α-cristobalite SiO₂(101) with a single-silanol density of 4.9 nm⁻², band of the bend of OH bonded to Hf and Si (one mode per cell) at the reacting site after the step Ge-O-H* + Hf(NMe2)4 → Ge-O-Hf(NMe2)3* + HNMe2 (earlier: GeCl4 binds at O-H and loses Cl as HCl, then H2O replaces the grafted group's Cl with OH, releasing HCl (three times)), 1.6 nm² per periodic cell / PBEsol (remark: not checked against measurements; the product may have lower forms) / absolute IR intensity A per cell (E-field perpendicular to the surface): 120 km/mol